Calculated properties

We ran r2SCAN+U on CaLaCrSnO6 [Pc] and found that its La NQCC (absolute value) is 61.1 MHz, its La NQR frequency ν_NQR (highest line) is 12.9 MHz, its electric field gradient (EFG) Vzz at chromium nuclei is 0.20 ×10²¹ V/m², its EFG asymmetry parameter η at the Cr site is 0.57, its Cr NQCC (absolute value) is 0.725 MHz and its Cr NQR frequency ν_NQR (highest line) is 0.382 MHz. When monoclinic Er3ONS2 [C2/m, #12] is calculated with DFT (r2SCAN), the N NQCC (absolute value) is 0.884 MHz and the N NQR frequency ν_NQR (highest line) is 0.749 MHz. We ran DFT (r2SCAN) on orthorhombic Au5K5Rb2O2 [Immm, #71] and found that its O NQCC (absolute value) is 6.80 MHz and its O NQR frequency ν_NQR (highest line) is 2.03 MHz. We ran DFT (r2SCAN) on rhombohedral HfTaP3O12 [R3c, #161] and found that its Ta NQCC (absolute value) is 22.7 MHz, its Ta NQR frequency ν_NQR (highest line) is 4.86 MHz, its electric field gradient (EFG) Vzz at phosphorus nuclei is -2.28 ×10²¹ V/m² and its EFG asymmetry parameter η at the P site is 0.34. We ran DFT (r2SCAN) on LiEuBO3 [C2/m] and found that its B NQCC (absolute value) is 2.47 MHz and its B NQR frequency ν_NQR (highest line) is 1.24 MHz. When monoclinic WNiCa2O6 [C2/m, #12] is calculated with r2SCAN+U, the Ni NQCC (absolute value) is 4.42 MHz, the Ni NQR frequency ν_NQR (highest line) is 2.21 MHz, the electric field gradient (EFG) Vzz at tungsten nuclei is 4.44 ×10²¹ V/m² and the EFG asymmetry parameter η at the W site is 0.99. When hexagonal Pd3CaSi2 [P6/mmm, #191] is calculated with DFT (r2SCAN), the Pd NQCC (absolute value) is 42.7 MHz, the Pd NQR frequency ν_NQR (highest line) is 11.5 MHz, the electric field gradient (EFG) Vzz at silicon nuclei is -4.05 ×10²¹ V/m² and the EFG asymmetry parameter η at the Si site is 0.00. When orthorhombic InSHSe [Cmc21, #36] is calculated with r2SCAN+rVV10, the S NQCC (absolute value) is 17.0 MHz and the S NQR frequency ν_NQR (highest line) is 9.00 MHz. We ran r2SCAN+U on MgFe2NbO6 [P1] and found that its Nb NQCC (absolute value) is 44.0 MHz and its Nb NQR frequency ν_NQR (highest line) is 7.32 MHz. We ran r2SCAN+rVV10 on rhombohedral ordered K1.5Li1.5As [R-3m, #166] and found that its As NQCC (absolute value) is 18.1 MHz and its As NQR frequency ν_NQR (highest line) is 9.04 MHz. When tetragonal GaTh2 [I4/mcm, #140] is calculated with DFT (r2SCAN), the Ga NQCC (absolute value) is 26.7 MHz and the Ga NQR frequency ν_NQR (highest line) is 13.4 MHz. We ran DFT (r2SCAN) on tetragonal ordered BaMg0.25Zn0.75 [P4/mmm, #123] and found that its Mg NQCC (absolute value) is 0.651 MHz and its Mg NQR frequency ν_NQR (highest line) is 0.195 MHz. We ran DFT (r2SCAN) on monoclinic Pd3NiTi2ZrAs4 [Pm, #6] and found that its Ni NQCC (absolute value) is 3.48 MHz and its Ni NQR frequency ν_NQR (highest line) is 1.75 MHz. When monoclinic C10H15NO2S [P21, #4] is calculated with r2SCAN+rVV10, the S NQCC (absolute value) is 5.71 MHz and the S NQR frequency ν_NQR (highest line) is 3.08 MHz. We ran DFT (r2SCAN) on rhombohedral Ti3ON [R3c, #161] and found that its O NQCC (absolute value) is 0.816 MHz, its O NQR frequency ν_NQR (highest line) is 0.245 MHz, its electric field gradient (EFG) Vzz at nitrogen nuclei is -0.79 ×10²¹ V/m², its EFG asymmetry parameter η at the N site is 0.00, its N NQCC (absolute value) is 0.391 MHz and its N NQR frequency ν_NQR (highest line) is 0.293 MHz. When tetragonal NbOF3 [P-421m, #113] is calculated with r2SCAN+rVV10, the O NQCC (absolute value) is 0.842 MHz and the O NQR frequency ν_NQR (highest line) is 0.236 MHz.